Simulation summary

We ran HSE06-D3(BJ)//r²SCAN+rVV10 on the reaction O-Zr(NMe2)3* → O-ZrH(NMe2)2* + MeN=CH2 (β-hydride elimination; following O-H* + Zr(NMe2)4 → O-Zr(NMe2)3* + HNMe2; the grafted Zr is bonded to one O and one OH of the surface) on OH-terminated α-cristobalite SiO<sub>2</sub>(101), 4.9 single SiOH/nm² (1.63 nm² slab cell) (remark: not checked against measurements) and found that its activation energy barrier (E<sub>a</sub>) is 1.79 eV, its reverse barrier from the adsorbed products is 0.34 eV and its effective energy barrier including the desorption step (largest climb from any state to any later state) is 2.41 eV. We ran rev-vdW-DF2//r²SCAN+rVV10 on the etch step (*Si)3SiCl + MeOH(g) → (*Si)3Si(OCH3) + HCl(g) (MeOH replacing Cl) on Si(111), with one Cl on each top Si atom (1.15 nm² cell) (remark: r2SCAN+rVV10 missed its lab check on barriers) and found that its ΔE‡ relative to the adsorbed reactants is 1.57 eV, its ΔE‡ measured from the separated reactants is 1.38 eV, its reverse barrier from the adsorbed products is 1.49 eV and its overall E<sub>a</sub> (max. rise from any state to a later one, incl. desorption) is 1.57 eV.